Calculated properties

Crystal  Symmetry  System  Theory  Remark  Result
monoclinic CuGaO₆Pt₂  C2/m, monoclinic  temperature: 300  r2SCAN+U  -  r2SCAN+U Boltzmann-transport lattice thermal conductivity κ_l along the highest-κ direction at room temperature 52.09 W m-1 K-1; κ_l,avg (300 K, isotopically pure, BTE, r²SCAN+U) 38.96 W m-1 K-1; relative weight of four-phonon processes in the scattering of heat-conducting phonons at room temperature (r2SCAN+U Boltzmann transport) 7.7 %; MFP above which phonons contribute half of κ_L at room temperature from the Boltzmann transport equation with r²SCAN+U 308.4 nm; κ_L along a at room temperature (BTE, r2SCAN+U) 51.77 W m-1 K-1; lattice thermal conductivity along the b axis at room temperature (BTE, r2SCAN+U) 45.43 W m-1 K-1
rhombohedral CuMoO₂  R3̄m, rhombohedral  temperature: 300  r2SCAN+U  without scattering by spins  r2SCAN+U Boltzmann-transport lattice thermal conductivity κ_l along the highest-κ direction at room temperature 33.27 W m-1 K-1; κ_l,avg (300 K, isotopically pure, BTE, r²SCAN+U) 25.92 W m-1 K-1; κ_L along a at room temperature (BTE, r2SCAN+U) 19.99 W m-1 K-1; lattice thermal conductivity along the b axis at room temperature (BTE, r2SCAN+U) 19.99 W m-1 K-1; phonon thermal conductivity in the c direction at room temperature from the BTE with r2SCAN+U force constants 33.27 W m-1 K-1
Ac2Cu2O5  Pbam  temperature: 300  r2SCAN+U  without scattering by spins  r2SCAN+U Boltzmann-transport lattice thermal conductivity κ_l along the highest-κ direction at room temperature 4.35 W m-1 K-1; κ_l,avg (300 K, isotopically pure, BTE, r²SCAN+U) 3.16 W m-1 K-1; κ_L along a at room temperature (BTE, r2SCAN+U) 2.53 W m-1 K-1; lattice thermal conductivity along the b axis at room temperature (BTE, r2SCAN+U) 2.57 W m-1 K-1; phonon thermal conductivity in the c direction at room temperature from the BTE with r2SCAN+U force constants 4.35 W m-1 K-1
rhombohedral Mg₃Ni₄O₈  R3̄m, rhombohedral  temperature: 300  r2SCAN+U  without scattering by spins  r2SCAN+U Boltzmann-transport lattice thermal conductivity κ_l along the highest-κ direction at room temperature 14.69 W m-1 K-1; κ_l,avg (300 K, isotopically pure, BTE, r²SCAN+U) 14.89 W m-1 K-1; κ_L along a at room temperature (BTE, r2SCAN+U) 14.69 W m-1 K-1; lattice thermal conductivity along the b axis at room temperature (BTE, r2SCAN+U) 14.69 W m-1 K-1; phonon thermal conductivity in the c direction at room temperature from the BTE with r2SCAN+U force constants 14.11 W m-1 K-1
orthorhombic potassium cuprate(III)  Cmcm, orthorhombic  temperature: 300  r2SCAN+U  -  r2SCAN+U Boltzmann-transport lattice thermal conductivity κ_l along the highest-κ direction at room temperature 13.18 W m-1 K-1; κ_l,avg (300 K, isotopically pure, BTE, r²SCAN+U) 6.29 W m-1 K-1; relative weight of four-phonon processes in the scattering of heat-conducting phonons at room temperature (r2SCAN+U Boltzmann transport) 15.5 %; MFP above which phonons contribute half of κ_L at room temperature from the Boltzmann transport equation with r²SCAN+U 8.0 nm; κ_L along a at room temperature (BTE, r2SCAN+U) 2.08 W m-1 K-1; lattice thermal conductivity along the b axis at room temperature (BTE, r2SCAN+U) 3.31 W m-1 K-1
Mg3NiO4  P4/mmm  temperature: 300, grain: 20  r2SCAN+U  without scattering by spins  r2SCAN+U Boltzmann-transport lattice thermal conductivity κ_l along the highest-κ direction at room temperature 36.32 W m-1 K-1; κ_l,avg (300 K, isotopically pure, BTE, r²SCAN+U) 34.94 W m-1 K-1; κ_L along a at room temperature (BTE, r2SCAN+U) 36.32 W m-1 K-1; lattice thermal conductivity along the b axis at room temperature (BTE, r2SCAN+U) 36.32 W m-1 K-1; phonon thermal conductivity in the c direction at room temperature from the BTE with r2SCAN+U force constants 26.24 W m-1 K-1
Pb3Mg2GeV2O12  I41/acd  temperature: 300  r2SCAN+U  -  r2SCAN+U Boltzmann-transport lattice thermal conductivity κ_l along the highest-κ direction at room temperature 1.04 W m-1 K-1; κ_l,avg (300 K, isotopically pure, BTE, r²SCAN+U) 1.04 W m-1 K-1; relative weight of four-phonon processes in the scattering of heat-conducting phonons at room temperature (r2SCAN+U Boltzmann transport) 21.0 %; MFP above which phonons contribute half of κ_L at room temperature from the Boltzmann transport equation with r²SCAN+U 2.2 nm; κ_L along a at room temperature (BTE, r2SCAN+U) 1.04 W m-1 K-1; lattice thermal conductivity along the b axis at room temperature (BTE, r2SCAN+U) 1.04 W m-1 K-1
Lu2Ni2O7  Fd-3m  temperature: 300, grain: 50  r2SCAN+U  -  r2SCAN+U Boltzmann-transport lattice thermal conductivity κ_l along the highest-κ direction at room temperature 8.64 W m-1 K-1; κ_l,avg (300 K, isotopically pure, BTE, r²SCAN+U) 8.71 W m-1 K-1; relative weight of four-phonon processes in the scattering of heat-conducting phonons at room temperature (r2SCAN+U Boltzmann transport) 12.6 %; MFP above which phonons contribute half of κ_L at room temperature from the Boltzmann transport equation with r²SCAN+U 90.3 nm; κ_L along a at room temperature (BTE, r2SCAN+U) 8.64 W m-1 K-1; lattice thermal conductivity along the b axis at room temperature (BTE, r2SCAN+U) 8.64 W m-1 K-1
monoclinic Mg₆Mn₂Ni₃O₁₂  C2, monoclinic  temperature: 300  r2SCAN+U  without scattering by spins  r2SCAN+U Boltzmann-transport lattice thermal conductivity κ_l along the highest-κ direction at room temperature 10.02 W m-1 K-1; κ_l,avg (300 K, isotopically pure, BTE, r²SCAN+U) 9.79 W m-1 K-1; κ_L along a at room temperature (BTE, r2SCAN+U) 9.35 W m-1 K-1; lattice thermal conductivity along the b axis at room temperature (BTE, r2SCAN+U) 10.02 W m-1 K-1; phonon thermal conductivity in the c direction at room temperature from the BTE with r2SCAN+U force constants 9.67 W m-1 K-1
rhombohedral molybdenum sesquioxide  R3̄c, rhombohedral  temperature: 300  r2SCAN+U  without scattering by spins  r2SCAN+U Boltzmann-transport lattice thermal conductivity κ_l along the highest-κ direction at room temperature 41.17 W m-1 K-1; κ_l,avg (300 K, isotopically pure, BTE, r²SCAN+U) 31.42 W m-1 K-1; κ_L along a at room temperature (BTE, r2SCAN+U) 24.43 W m-1 K-1; lattice thermal conductivity along the b axis at room temperature (BTE, r2SCAN+U) 24.43 W m-1 K-1; phonon thermal conductivity in the c direction at room temperature from the BTE with r2SCAN+U force constants 41.17 W m-1 K-1
VO  P63/mmc  temperature: 300  r2SCAN+U  without scattering by spins  r2SCAN+U Boltzmann-transport lattice thermal conductivity κ_l along the highest-κ direction at room temperature 60.98 W m-1 K-1; κ_l,avg (300 K, isotopically pure, BTE, r²SCAN+U) 57.72 W m-1 K-1; κ_L along a at room temperature (BTE, r2SCAN+U) 56.04 W m-1 K-1; lattice thermal conductivity along the b axis at room temperature (BTE, r2SCAN+U) 56.04 W m-1 K-1; phonon thermal conductivity in the c direction at room temperature from the BTE with r2SCAN+U force constants 60.98 W m-1 K-1
CuBe3AlO5  R3m  temperature: 300, grain: 20  r2SCAN+U  -  r2SCAN+U Boltzmann-transport lattice thermal conductivity κ_l along the highest-κ direction at room temperature 114.29 W m-1 K-1; κ_l,avg (300 K, isotopically pure, BTE, r²SCAN+U) 89.69 W m-1 K-1; relative weight of four-phonon processes in the scattering of heat-conducting phonons at room temperature (r2SCAN+U Boltzmann transport) 4.8 %; MFP above which phonons contribute half of κ_L at room temperature from the Boltzmann transport equation with r²SCAN+U 52.7 nm; κ_L along a at room temperature (BTE, r2SCAN+U) 114.29 W m-1 K-1; lattice thermal conductivity along the b axis at room temperature (BTE, r2SCAN+U) 114.29 W m-1 K-1
orthorhombic barium nickelate  Pnma, orthorhombic  temperature: 300  r2SCAN+U  -  r2SCAN+U Boltzmann-transport lattice thermal conductivity κ_l along the highest-κ direction at room temperature 39.70 W m-1 K-1; κ_l,avg (300 K, isotopically pure, BTE, r²SCAN+U) 16.65 W m-1 K-1; relative weight of four-phonon processes in the scattering of heat-conducting phonons at room temperature (r2SCAN+U Boltzmann transport) 10.3 %; MFP above which phonons contribute half of κ_L at room temperature from the Boltzmann transport equation with r²SCAN+U 20.1 nm; κ_L along a at room temperature (BTE, r2SCAN+U) 39.70 W m-1 K-1; lattice thermal conductivity along the b axis at room temperature (BTE, r2SCAN+U) 2.98 W m-1 K-1
triclinic Cs₃NiO₃  P1̄, triclinic  temperature: 300  r2SCAN+U  without scattering by spins  r2SCAN+U Boltzmann-transport lattice thermal conductivity κ_l along the highest-κ direction at room temperature 0.77 W m-1 K-1; κ_l,avg (300 K, isotopically pure, BTE, r²SCAN+U) 0.66 W m-1 K-1; κ_L along a at room temperature (BTE, r2SCAN+U) 0.62 W m-1 K-1; lattice thermal conductivity along the b axis at room temperature (BTE, r2SCAN+U) 0.76 W m-1 K-1; phonon thermal conductivity in the c direction at room temperature from the BTE with r2SCAN+U force constants 0.66 W m-1 K-1
MnGe2O6  P42/mnm  temperature: 300  r2SCAN+U  without scattering by spins  r2SCAN+U Boltzmann-transport lattice thermal conductivity κ_l along the highest-κ direction at room temperature 46.39 W m-1 K-1; κ_l,avg (300 K, isotopically pure, BTE, r²SCAN+U) 39.12 W m-1 K-1; κ_L along a at room temperature (BTE, r2SCAN+U) 33.03 W m-1 K-1; lattice thermal conductivity along the b axis at room temperature (BTE, r2SCAN+U) 33.03 W m-1 K-1; phonon thermal conductivity in the c direction at room temperature from the BTE with r2SCAN+U force constants 46.39 W m-1 K-1
tetragonal O₁₂Pb₂SrW₂Zn₃  I4₁/acd, tetragonal  temperature: 300  r2SCAN+U  -  r2SCAN+U Boltzmann-transport lattice thermal conductivity κ_l along the highest-κ direction at room temperature 1.42 W m-1 K-1; κ_l,avg (300 K, isotopically pure, BTE, r²SCAN+U) 1.36 W m-1 K-1; relative weight of four-phonon processes in the scattering of heat-conducting phonons at room temperature (r2SCAN+U Boltzmann transport) 24.0 %; MFP above which phonons contribute half of κ_L at room temperature from the Boltzmann transport equation with r²SCAN+U 15.1 nm; κ_L along a at room temperature (BTE, r2SCAN+U) 1.33 W m-1 K-1; lattice thermal conductivity along the b axis at room temperature (BTE, r2SCAN+U) 1.33 W m-1 K-1